DFT results

## NH₃* on Si-terminated t-MoSi₂(112)
rev-vdW-DF2 results
shortest adsorbate-to-substrate N–Si bond distance: 2.02 Å
intra-adsorbate N–H bond length: 1.03 Å

## iPr-amd adsorbed on Si-terminated CoSi2(111), iPr-amd: N,N'-diisopropylacetamidinate
rev-vdW-DF2 results
shortest adsorbate-to-substrate N–Si bond distance: 1.89 Å
shortest adsorbate-to-substrate N–Co bond distance: 2.10 Å
maximum C–C bond distance in the adsorbate: 1.53 Å
largest C-N bond length inside the adsorbate: 1.53 Å

## SiHOCH(CH2N(CH3)2)(CH3) adsorbed on Ni/Si-terminated NiSi(010) (axes b < a < c)
rev-vdW-DF2 results
shortest adsorbate-to-substrate N–Si bond distance: 2.14 Å
shortest silicon-silicon bond from adsorbate to surface: 2.35 Å
adsorbate C–C bond length: 1.52 Å
largest C-N bond length inside the adsorbate: 1.51 Å
intra-adsorbate C–O bond length: 1.42 Å
intra-adsorbate O–Si bond length: 1.69 Å